DFT results

When an adlayer of atomic N on Si/Ti-terminated C54-TiSi2(131) (axes a < b < c) (1.11 nm² cell) is calculated with rev-vdW-DF2 (remark: lies above a mixture of thinner and denser layers in rev-vdW-DF2), the work function at an adsorbate density of 5.4 nm⁻² is 5.00 eV and the average net Bader charge on each adsorbate at 5.4 nm^-2 is -1.91 e.

We ran r²SCAN+rVV10 on Ta grown pseudomorphically on monolayer WS$_2$ (2 monolayers) and found that its work function, φ is 4.60 eV, its nearest-neighbour distance between first-layer atoms and substrate S atoms is 2.50 Å, its Bader charge q per atom, first atomic layer is 0.60 e, its absolute Hirshfeld spin moment per atom of the top layer is 0.43 μB and its d-band center of the top layer relative to the Fermi level is 1.12 eV.

We ran r²SCAN+rVV10 on an Ag(100) substrate with a pseudomorphic Rh coating (2 monolayers) and found that its work function, φ is 4.51 eV, its nearest-neighbour distance between first-layer atoms and substrate Ag atoms is 2.85 Å, its Bader charge q per atom, first atomic layer is -0.01 e, its absolute Hirshfeld spin moment per atom of the top layer is 1.49 μB and its d-band center of the top layer relative to the Fermi level is -1.81 eV.

We ran r²SCAN+rVV10 on pseudomorphic Co on Nb(110) (2 monolayers) and found that its work function, φ is 4.18 eV, its nearest-neighbour distance between first-layer atoms and substrate Nb atoms is 2.58 Å, its Bader charge q per atom, first atomic layer is -0.34 e, its absolute Hirshfeld spin moment per atom of the top layer is 2.10 μB and its d-band center of the top layer relative to the Fermi level is -1.82 eV.

When an adlayer of AlCl on Al/Ni-terminated NiAl(110) (0.94 nm² cell) is calculated with rev-vdW-DF2, the work function at an adsorbate density of 1.1 nm⁻² is 5.18 eV, the average net Bader charge on each adsorbate at 1.1 nm^-2 is 0.67 e, the work function at an adsorbate density of 6.4 nm⁻² is 4.52 eV, the average net Bader charge on each adsorbate at 6.4 nm^-2 is 0.70 e, the work function at an adsorbate density of 7.5 nm⁻² is 4.72 eV and the average net Bader charge on each adsorbate at 7.5 nm^-2 is 0.73 e.

When one K atom on a free-standing graphene membrane with a N-substituted one-ring nanopore (6 C atoms missing, 6 rim atoms replaced by N) (where it lands, in a periodic sheet of 66 atoms) is calculated with r²SCAN+rVV10, the work function of the atom-bearing side is 3.89 eV.

When a suspended 1.28 nm diameter [110]-oriented nanowire of TaAs (tantalum arsenide) (space group I4$_1$md) (36 atoms per repeat, as Ta18As18) is calculated with r2SCAN (remark: this method missed its lab check on elements' work functions; partly reconstructed from the ideal cut), the electron work function is 4.47 eV.

We ran RPBE on rescaled r²SCAN geometries on a free-standing 0.8 nm diameter [2-1-10] nanowire of Ru (space group P63/mmc) (10 atoms per repeat) (remark: this method missed its lab check on elements' work functions) and found that its electron work function is 4.46 eV.

When a suspended 1.64 nm diameter [111]-oriented nanowire of Mo (molybdenum) (space group Im$\bar{3}$m) (37 atoms per repeat) is calculated with PBEsol on rescaled r²SCAN geometries (remark: this method missed its lab check on elements' work functions), the electron work function is 4.45 eV.

When a suspended 1.32 nm diameter [100]-oriented nanowire of Nb (niobium) (space group Im$\bar{3}$m) (25 atoms per repeat) is calculated with RPBE on rescaled r²SCAN geometries (remark: this method missed its lab check on elements' work functions), the electron work function is 3.82 eV.

We ran rev-vdW-DF2 on surface-bound CN on the Al-terminated (001) plane of theta-phase CuAl$_2$ (1.46 nm² cell) (remark: the surface itself rearranges; lies above a mixture of thinner and denser layers in rev-vdW-DF2) and found that its work function at an adsorbate density of 5.5 nm⁻² is 4.87 eV, its work function at an adsorbate density of 8.2 nm⁻² is 4.98 eV and its average net Bader charge on each adsorbate at 8.2 nm^-2 is -1.83 e.

We ran rev-vdW-DF2 on N/Ti-terminated TiN(100) with an adlayer of Br atoms (1.07 nm² cell) and found that its work function at an adsorbate density of 11.2 nm⁻² is 5.33 eV and its average net Bader charge on each adsorbate at 11.2 nm^-2 is -0.37 e.

We ran PBEsol on rescaled r²SCAN geometries on a substrate-free layer, 1.06 nm thick, parallel to the (110) plane of AlIr (space group Pm$\bar{3}$m) (5 atomic layers, with 7.9 F atoms/nm² adsorbed in an ordered layer on the top face) (remark: this method missed its lab check on elements' work functions) and found that its electron work function W, mean of the top and bottom sides is 5.59 eV.

When a suspended 0.46 nm diameter [2$\bar{1}$$\bar{1}$0]-oriented nanowire of Co (cobalt) (space group P6$_3$/mmc) (4 atoms per repeat) is calculated with PBEsol (remark: this method missed its lab check on elements' work functions), the electron work function is 4.37 eV.

When an adlayer of CH3 on N-terminated ε-TaN(10-11) (1.12 nm² cell) is calculated with rev-vdW-DF2 (remark: at best metastable in rev-vdW-DF2; a forced packing, past saturation), the work function at an adsorbate density of 14.3 nm⁻² is 3.72 eV and the average net Bader charge on each adsorbate at 14.3 nm^-2 is -0.21 e.

We ran rev-vdW-DF2 on SiF on Rh(111) (1.01 nm² cell) (remark: the surface itself rearranges; at best metastable in rev-vdW-DF2) and found that its work function at an adsorbate density of 15.9 nm⁻² is 6.56 eV and its average net Bader charge on each adsorbate at 15.9 nm^-2 is 0.57 e.

When the (100) facet of CoSi, Co/Si-terminated, with adsorbed CH$_2$CHCH$_2$ (1.17 nm² cell) is calculated with rev-vdW-DF2 (remark: a forced packing, past saturation), the work function at an adsorbate density of 7.7 nm⁻² is 4.35 eV and the average net Bader charge on each adsorbate at 7.7 nm^-2 is -0.45 e.

When one Ir atom on free-standing graphene with a four-atom hole (one C and its three neighbours) whose 6 rim atoms each carry one H (where it lands, in a periodic sheet of 74 atoms) is calculated with r²SCAN+rVV10, the work function of the atom-bearing side is 4.19 eV.

When a substrate-free layer, 0.71 nm thick, parallel to the (100) plane of CoSi$_2$ (cobalt disilicide) (space group Fm$\bar{3}$m) (5 atomic layers, both faces Si-terminated) is calculated with RPBE on rescaled r²SCAN geometries (remark: this method missed its lab check on elements' work functions), the electron work function is 4.79 eV.

We ran r2SCAN on a suspended 0.87 nm diameter [100]-oriented nanowire of Al (aluminum) (space group Fm$\bar{3}$m) (15 atoms per repeat) (remark: this method missed its lab check on elements' work functions) and found that its electron work function is 4.29 eV.

When an adlayer of vtms on Cu(111) (0.9 nm² cell, vtms: vinyltrimethylsilane, SiC5H12) is calculated with rev-vdW-DF2 (remark: at best metastable in rev-vdW-DF2), the work function at an adsorbate density of 3.3 nm⁻² is 3.52 eV and the average net Bader charge on each adsorbate at 3.3 nm^-2 is -0.16 e.

We ran rev-vdW-DF2 on an adlayer of IrCp on Ir(211) (1.09 nm² cell) and found that its work function at an adsorbate density of 3.7 nm⁻² is 3.75 eV and its average net Bader charge on each adsorbate at 3.7 nm^-2 is -0.01 e.

We ran rev-vdW-DF2 on NH/Al$_3$Ti(110) adlayer system with Al termination (1.4 nm² cell) (remark: lies above a mixture of thinner and denser layers in rev-vdW-DF2) and found that its work function at an adsorbate density of 6.4 nm⁻² is 3.08 eV, its work function at an adsorbate density of 8.6 nm⁻² is 3.27 eV and its work function at an adsorbate density of 10.7 nm⁻² is 3.36 eV.

We ran r²SCAN+rVV10 on an Ca atom adsorbed on free-standing graphene containing a divacancy with 4 O-for-C substitutions around its edge (where it lands, in a periodic sheet of 70 atoms) and found that its work function of the atom-bearing side is 4.10 eV.